Computed values

LDA gives an isolated sheet of tungsten(IV) sulfide (+1% equibiaxial in-plane strain) an electron affinity χ of 4.13 eV.

rVV10 gives carbon ditelluride (space group Pbcn) (at a pressure of 1 GPa) a calculated direct gap E_g,dir of 0.485 eV.

PBEsol predicts that AlGaS2Te (space group Cc) has a volume of 25.0 Å³/atom.

MS0 predicts that AgBGeS4 (space group I-4) has a formation enthalpy of -0.35 eV per atom.

PBEsol gives NaCdPbSb (space group F-43m) a formation enthalpy of -0.07 eV per atom.

LDA predicts that Ti8CoIr (space group P21/m) (shear strain of +0.75% between the [001] and [100] directions) has an electronic density of states near the Fermi level (within about 0.4 eV) of 1.322 states/eV per atom.

MACE-MPA-0 (machine-learned potential) gives Ni8As2P (space group C2/m) a VRH shear modulus G of 42.85 GPa, an isotropic Young's modulus in the Voigt–Reuss–Hill (VRH) scheme of 119.1 GPa, a Hill-averaged Poisson ratio of 0.390, a longitudinal acoustic velocity (polycrystalline average) of 5.318 km s⁻¹, a v_t (polycrystal) of 2.261 km s⁻¹ and an elastic Debye temperature θ_D of 335.1 K.

HSE06 predicts that WInO4 (space group P-3m1) has a volume of 19.0 Å³/atom.